Pd2ZnIn [P4/mmm], Mg substituting for In, 1 in 8 by DFT-HSE06 → substitutional energy -0.63 eV
intermetallic Zr$_5$InPb$_3$ [No. 193], mercury at the indium position, substituted fraction x = 1/4 by DFT-r2SCAN → substitutional energy 0.14 eV
Ge$_5$Si [No. 157], indium at the silicon position, substituted fraction x = 1/6 by OFR2 (remark: doubtful: it includes the strain energy of another functional's geometry) → substitutional energy 0.52 eV
rock salt ScS, sodium at the scandium position, substituted fraction x = 1/16 by DFT-r2SCAN → substitutional energy 0.38 eV
Rh2CuAl8 [C2/m], Si substituting for Al (13-fold site), 1 in 24 by r2SCAN+SOC → substitutional energy 0.37 eV
Ba$_4$Nb$_2$O$_9$ (barium niobium oxide) [No. 176], tin at the niobium position, substituted fraction x = 1/4 by N12 → substitutional energy 6.29 eV
NbW2MoS8 [Imm2], Sb substituting for W, 1 in 4 by r2SCAN+D3(BJ) → substitutional energy 5.13 eV
Pb$_4$SnSeTe$_4$ [No. 166], germanium at the tin position, substituted fraction x = 1/4 by DFT-PBEsol → substitutional energy 0.54 eV
stannite Cu2CdSiTe4 [I-42m], Be substituting for Cu, 1 in 8 by DFT-r2SCAN → substitutional energy 0.76 eV
Ba2Ir3O9 [I23], Co substituting for Ir, 1 in 6 by DFT-HSE06 (remark: doubtful: the cells may be in different spin or electronic states, so their differences needn't come from the stated change) → substitutional energy -1.84 eV
RbKFe2Se4 [C2], Ni substituting for Fe (site 2 of 2), 1 in 8 by DFT-r2SCAN → substitutional energy 0.98 eV
intermetallic Ti$_3$Ni$_2$Au$_3$ [No. 189], hafnium at the titanium position, substituted fraction x = 1/9 by r2SCAN+rVV10 → substitutional energy -0.31 eV
Zn6SSe5 [Pmm2], As substituting for Se (site 2 of 3), 1 in 10 by TM (remark: doubtful: it includes the strain energy of another functional's geometry) → substitutional energy 2.04 eV
intermetallic MnFeRh$_4$Al$_2$ [No. 123], cobalt at the manganese position, substituted fraction x = 1/4 by DFT-r2SCAN → substitutional energy 1.20 eV
WMoCrC$_3$ (tungsten molybdenum chromium carbide) [No. 174], nickel at the chromium position, substituted fraction x = 1/6 by MS-B86bl (remark: doubtful: it includes the strain energy of another functional's geometry) → substitutional energy 2.55 eV
AlB2-type MgB$_2$ [No. 191], tantalum at the magnesium position, substituted fraction x = 1/18 by DFT-PBEsol → substitutional energy -1.99 eV
ordered Ga$_{1.5}$Al$_{1.5}$BP$_4$ [No. 160], arsenic at the phosphorus position (site 1 of 8), substituted fraction x = 1/24 by DFT-r2SCAN → substitutional energy 0.05 eV
cubic perovskite BaFeO$_3$, boron at the oxygen position, substituted fraction x = 1/24 by r2SCAN+rVV10 (remark: doubtful: it includes the strain energy of another functional's geometry) → substitutional energy -1.88 eV
Ta2VRu5 [Pbam], Ti substituting for V, 1 in 4 by DFT (LDA) (remark: doubtful: it includes the strain energy of another functional's geometry) → substitutional energy -0.68 eV
NbS [P3m1], Mo substituting for Nb, 1 in 18 by rev-vdW-DF2 (remark: doubtful: it includes the strain energy of another functional's geometry) → substitutional energy 1.32 eV
Ti$_4$SnC$_2$Se [No. 187], molybdenum at the titanium position (site 1 of 2), substituted fraction x = 1/16 by DFT-HSE06 (remark: doubtful: it includes the strain energy of another functional's geometry) → substitutional energy 1.95 eV
intermetallic La$_4$Pt$_3$Ni [No. 25], gold at the nickel position, substituted fraction x = 1/4 by PET-OMat-S (machine-learned potential) → substitutional energy -1.08 eV
Ti$_3$Si$_5$C$_8$ [No. 8], germanium at the silicon position (site 5 of 5), substituted fraction x = 1/10 by DFT-r2SCAN → substitutional energy 1.39 eV
W$_2$P$_3$ (tungsten phosphide) [No. 12], sulfur at the phosphorus position (site 1 of 3), substituted fraction x = 1/18 by r2SCAN+SOC (remark: doubtful: it includes the strain energy of another functional's geometry) → substitutional energy -0.37 eV